Calculated properties

* La diffusion along the Σ11 (113)[1-10] symmetric tilt grain boundary in fcc Rh: DFT-PBEsol (remark: the same calculation in r2SCAN missed its lab check) energy of the substitutional La above the most stable state of La there 0.68 eV, energy of the pair of substitutional La and a vacancy on Rh sites above the most stable state of La there 0.00 eV